First-principles data

HISS run on V_Ga near the Al₂SiO₅/GaN(0001) interface, 6.1 Å into the GaN from interface 1 (Ga-face (0001) GaN against Al₂SiO₅), site bonded to 4 N (remark: one site in one model; a broken-symmetry spin state; the same calculation in HSE06 missed its lab check) finished: effective correlation energy U (charge 0) = 0.20 eV
TASK run on interstitial O near the a-HfO₂/a-InGaZn₄O₇ interface, 0.3 Å into a-HfO₂ from interface 2, q = +2: 1 O neighbours, q = -2: 1 Hf + 1 In + 1 Zn neighbours (remark: one site in one model; includes a wider rearrangement of the stack; the defect moves or rebonds away from this site; not converged with the cell's size; the same calculation in HSE06 missed its lab check) finished: effective correlation energy U (charge -1) = -0.40 eV
r²SCAN run on O vacancy near the interface of HfO2/SiO2 on Si(001) (model 2), interface 3, second contact of SiO₂ with HfO₂, 0.6 Å into a-SiO₂, Hf/Si coordination 1/1 (remark: one site in one model; a nearby site is lower; a lower state of another sort isn't counted; the same calculation in HSE06 missed its lab check) finished: effective correlation energy U (charge +1) = 0.12 eV
HSE run on near-interfacial V_O in an amorphous HfO₂/In₂O₃ bilayer, both layers amorphous, site in the amorphous In₂O₃ film, 0.6 Å off interface 1, bonds to 1 hafnium and 2 indium (remark: one site in one model; a lower state of another sort isn't counted; a lower structure may be missing; this method missed its lab check) finished: effective correlation energy U (charge +1) = -0.93 eV
TASK run on Si vacancy near the Si₃N₄/Si(111) interface, 1.7 Å from interface 1 into the Si, bonded to 4 Si atoms (remark: one site in one model; the defect moves or rebonds away from this site; the same calculation in HSE06 missed its lab check) finished: effective correlation energy U (charge +1) = -0.99 eV, effective correlation energy U (charge 0) = 3.37 eV, effective correlation energy U (charge -1) = -1.23 eV
HISS run on an O vacancy near the interface of amorphous Al2O3 on ZnO(11-20), 2.3 Å into the amorphous Al2O3 from interface 2, at a site bonded to 3 Al (remark: one site in one model; a nearby site is lower; a lower state of another sort isn't counted; not converged with the cell's size; a lower structure may be missing; the same calculation in HSE06 missed its lab check) finished: effective correlation energy U (charge +1) = 0.80 eV
HSE run on Si vacancy near the Al₂O₃/Si(001) interface, 4.6 Å into the Si from interface 2, the lower (001) face of Si against Al2O3, at a site bonded to 4 Si (remark: one site in one model; a nearby site is lower; a lower state of another sort isn't counted; this method missed its lab check) finished: effective correlation energy U (charge 0) = 0.79 eV
HSE run on an interstitial O2 molecule in amorphous Ga-Zn oxide (Ga:Zn = 2:1), at a site beside a void where it rests at charge 0 as a triplet O2 molecule, with O bonded to no metal, and O bonded to no metal (remark: a learned potential made the glass; not checked against measurements, and a related check on crystals missed; one site in one model) finished: effective correlation energy U = -0.35 eV
HSE run on V_Ga near the HfO₂/GaN(0001) interface, 3.5 Å into the GaN from interface 1 (Ga-face (0001) GaN against HfO₂), site bonded to 4 N (remark: one site in one model; the defect moves or rebonds away from this site; includes a wider rearrangement of the stack; not converged with the cell's size; an unsure charge correction; this method missed its lab check) finished: effective correlation energy U (charge +3) = 1.08 eV
HISS run on a Si vacancy near the interface of SiO2 on Si(111), 1.5 Å into the Si from interface 2, at a site bonded to 4 Si (remark: one site in one model; the defect moves or rebonds away from this site; includes a wider rearrangement of the stack; the same calculation in HSE06 missed its lab check) finished: effective correlation energy U (charge +1) = 0.53 eV
HISS run on B interstitial near the SiO₂/Si₃N₄ interface, 1.1 Å into the amorphous Si3N4 from interface 2, bonded to 1 N + 2 O at charge +3, bonded to 1 N + 1 O + 1 Si at charge -1 (remark: one site in one model; includes a wider rearrangement of the stack; its rebonding leaves an atom further out short of a bond; the defect moves or rebonds away from this site; the same calculation in HSE06 missed its lab check) finished: effective correlation energy U (charge +2) = -1.31 eV, effective correlation energy U (charge +1) = 2.42 eV
r²SCAN run on a Ga vacancy near the interface of Al2O3 on In0.5Ga0.5As(110), 1.0 Å into the In0.5Ga0.5As from interface 1, the upper (110) face of In0.5Ga0.5As against Al2O3, at a site bonded to 3 As + 1 O (remark: one site in one model; includes a wider rearrangement of the stack; the carrier is trapped on other atoms nearby; not converged with the cell's size; the same calculation in HSE06 missed its lab check) finished: effective correlation energy U (charge -1) = 1.14 eV, effective correlation energy U (charge -2) = -0.33 eV
TASK run on interstitial O near the a-HfO₂/a-InGaZnO₄ interface, 3.8 Å into a-HfO₂ from interface 1, q = +2: 3 Hf neighbours, q = -2: 1 Ga + 2 Hf + 1 In neighbours (remark: one site in one model; the defect moves or rebonds away from this site; its depth differs with its charge; the same calculation in HSE06 missed its lab check) finished: effective correlation energy U (charge -1) = -1.67 eV
HISS run on regular Si atom (as a self-trapping site) near the interface of amorphous HfO2 on amorphous SiO2, distance to interface 1 = 2.9 Å, in a-SiO₂, O coordination number 4 (remark: one site in one model; a nearby site is lower; not converged with the cell's size; the same calculation in HSE06 missed its lab check) finished: effective correlation energy U (charge -1) = -0.49 eV
r2SCAN+rVV10 run on interstitial H near the interface of amorphous Al2O3 on SnO(001), on the a-Al₂O₃ side, 4.9 Å from interface 2, bonds: 1 O at charge +1, 2 Al at charge -1 (remark: one site in one model; its depth differs with its charge; the same calculation in HSE06 missed its lab check) finished: effective correlation energy U (charge 0) = -2.41 eV
DD-PBE0 run on interstitial O in amorphous In-Ga-Zn oxide (In:Ga:Zn = 1:2:1), at a site where it rests at charge 0 as a peroxide ion, with O bonded to In at 2.11 Å, In at 2.21 Å, and O bonded to Zn at 2.03 Å, Zn at 2.21 Å, In at 2.25 Å (remark: a learned potential made the glass; not checked against measurements, and a related check on crystals missed; a single hole may be bound too weakly; one site in one model) finished: effective correlation energy U = -1.38 eV
r²SCAN run on N-on-O substitutional defect near the amorphous HfO₂/amorphous InGa₃Zn₂O₈ heterointerface, site in the amorphous InGa₃Zn₂O₈ film, 0.1 Å off interface 1, bonds to 2 hafnium and 1 indium (remark: one site in one model; includes a wider rearrangement of the stack; not converged with the cell's size; its depth differs with its charge; the same calculation in HSE06 missed its lab check) finished: effective correlation energy U (charge +2) = 0.42 eV, effective correlation energy U (charge +1) = -0.06 eV, effective correlation energy U (charge 0) = -1.09 eV
HSE run on near-interfacial V_O in an amorphous Y₂O₃/SiO₂ bilayer, both layers amorphous, distance to interface 1 = 3.0 Å, in a-SiO₂, Si coordination number 2 (remark: one site in one model; a nearby site is lower; a lower state of another sort isn't counted; includes a wider rearrangement of the stack; not converged with the cell's size; this method missed its lab check) finished: effective correlation energy U (charge +1) = -2.64 eV
r²SCAN run on near-interface N vacancy in Si₃N₄/GaN(11̄00), 6.3 Å from the interface 2 plane, in GaN, coordinated to 4 Ga (remark: one site in one model; the same calculation in HSE06 missed its lab check) finished: effective correlation energy U (charge 0) = 0.18 eV
TASK run on interstitial O near the a-La₂O₃/a-SiO₂ interface, in amorphous La₂O₃, 5.3 Å away from interface 1, relaxed coordination 3 × La + 1 × O in charge state +2 and 4 × La in charge state -2 (remark: one site in one model; includes a wider rearrangement of the stack; the same calculation in HSE06 missed its lab check) finished: effective correlation energy U (charge 0) = 0.87 eV
HSE run on N vacancy near the interface of SiO₂ deposited on the polar faces of GaN, 5.9 Å into the GaN from interface 2 (N-face (0001̄) GaN against SiO₂), site bonded to 4 Ga (remark: one site in one model; this method missed its lab check) finished: effective correlation energy U (charge +1) = 2.50 eV
HISS run on interstitial O near the a-Al₂O₃/a-SiO₂ interface, distance to interface 1 = 2.0 Å, in a-Al₂O₃, CN(Al) = 3 at q = +2, CN(Al) = 4 at q = -2 (remark: one site in one model; includes a wider rearrangement of the stack; the defect moves or rebonds away from this site; not converged with the cell's size; the same calculation in HSE06 missed its lab check) finished: effective correlation energy U (charge +1) = 1.71 eV, effective correlation energy U (charge 0) = 0.70 eV
HSE run on Al vacancy near the interface of Si₃N₄ deposited on the polar faces of Al₀.₂₅Ga₀.₇₅N, 1.4-Å depth in Al₀.₂₅Ga₀.₇₅N relative to interface 2, (0001̄) (N-polar) Al₀.₂₅Ga₀.₇₅N face adjoining Si₃N₄, bonded to 4 N atoms (remark: one site in one model; includes a wider rearrangement of the stack; a broken-symmetry spin state; this method missed its lab check) finished: effective correlation energy U (charge +1) = 0.86 eV, effective correlation energy U (charge 0) = -0.22 eV
HISS run on interstitial hydrogen near the interface of an Al₂O₃ layer on In-terminated InAs(001), 2.1 Å into the InAs from interface 2, the lower cation-terminated (001) face of InAs against Al2O3, bonded to 1 As at charge +1, bonded to 1 In at charge -1 (remark: one site in one model; includes a wider rearrangement of the stack; not converged with the cell's size; a charge may be bound only by the small cell; the same calculation in HSE06 missed its lab check) finished: effective correlation energy U (charge 0) = -0.84 eV